amorphous InGaZnO4 of low density (5.53 g/cm³), In atom (bonded to 6 O; 3.57 Å from the defect) at an O vacancy holding two H (charge 0; as two H on metals; the missing O was bonded to 3 In and 1 Ga; nearest metals Ga at 1.9 Å, In at 2.3 Å, In at 2.4 Å, In at 2.8 Å and In at 3.6 Å)
functional: LAK on r2SCAN geometries
remark: such values missed their lab check, which had only other elements; a learned potential made the glass; includes a lasting rearrangement of the glass
quadrupole coupling C_Q of ¹¹⁵In: 96 MHz

trimethyl(pyrrolidino)silane adsorbed on amorphous SiO2 with 2.1 OSiMe3 and 2.1 OH per nm², non-dissociative adsorption, θ = 0.69 nm⁻²
functional: ωB97M-V//r2SCAN+rVV10
remark: not checked against measurements; one small patch, and a learned potential made the glass; the surface is metastable, as it has a lower form
adsorption energy (negative if bound): -0.80 eV